BaMg/HfSiO₄ | r2SCAN with HSE06 band edges (remark: a learned potential made the glass; doubtful) | Schottky barrier to the valence band 5.163 eV
V₄As₃ contact to AlSb(001) | r2SCAN with HSE06 band edges (remark: this method failed its lab check) | Schottky barrier to the conduction band 1.10 eV | Schottky barrier to the valence band 0.47 eV
Mo0.25W0.75S2 on WTeS | r2SCAN+rVV10 with HSE06 band edges | conduction band lineup (top layer measured from the bottom layer) 0.447 eV
HoHg(110)/Sb₂Te₃(0001) interface | r2SCAN+rVV10 | shortest distance across the interface 2.95 Å | interfacial dipole -0.41 eV
crystalline CuIr/HfSiO₄ | r2SCAN (remark: a learned potential made the glass; this method failed its lab check) | effective work function of the metal on the dielectric 4.923 eV
Tm contact to InAs(100) | r2SCAN with HSE06 band edges (remark: this method failed a lab check: a barrier's change between two contacts on one III–V crystal; this method failed a lab check: a barrier's change between two nitrides or other such compounds on Si or Ge; 4f levels left out) | Schottky barrier to the conduction band -0.32 eV | Schottky barrier to the valence band 0.56 eV
Sr₃P₄(110)/Ge(100) interface | r2SCAN+rVV10 | interface separation energy 1.13 J/m² | shortest distance across the interface 2.30 Å | interfacial dipole -1.49 eV
amorphous Ga0.7La0.3O1.29N0.14 on GaN | r2SCAN (remark: a learned potential made the glass) | insulator density 5.385 g/cm³ | high-frequency dielectric constant of the insulator 3.772
Y₀.₈Mg₀.₂O₁.₄/4H-SiC interface | dielectric-dependent PBE0 (remark: a learned potential made the glass) | calculated forbidden gap width of the dielectric 5.812 eV
HoHg(110)/Ni₃Sn₄(001) interface | r2SCAN+rVV10 | interface separation energy 2.27 J/m² | shortest distance across the interface 2.47 Å | work function difference (film minus the substrate) -0.68 eV
TiN(001) film on InP(001) substrate, Ga on the In site at the interface, at a coverage of 1.43 × 10¹⁴ atoms cm⁻² | HSE06 (remark: an idealized interface; the same calculation in r2SCAN failed its lab check on Si and Ge) | energy at the In site in bulk InP relative to the main interface site 0.20 eV | relative energy E_rel at the indium site in the 4th atomic plane of InP (main interface site as reference) 0.00 eV
vertical MoSeTe/WS₂ heterostructure of monolayers | r2SCAN+rVV10 with HSE06 band edges (remark: this method failed a lab check: barrier for holes) | valence band lineup (bottom layer measured from the top layer) -0.805 eV